crystal; system; theory; remark; log10 of net reaction events per site per second at 250 °C, disregarding competing reactions; log10 of net reaction events per site per second at 400 °C, disregarding competing reactions; log10 of net reaction events per site per second at 550 °C, disregarding competing reactions
clean TiN(100) surface; "reaction [C2H5S2]* + MoCl5 → Cl* + [C2H5S2]MoCl4* at a full inhibitor layer of 1,2-ethanedithiol (bound by ethanedithiol → C2H5S2* + ½ H2; 3.4 per nm²), less one molecule per cell,, surface cell area 1.78 nm², p = 10 Pa"; transition-state theory on r2SCAN+rVV10; "not checked against measurements; from a constrained structure, not a true saddle; in the adsorbed product the ligand only bridges to the surface; no saddle was found; other bonds change too; the product can fall back, so it assumes a further step that takes 1 s; the reference layer relaxed to a lower form; with estimated vibrations"; 1.6; 1.2; 1.0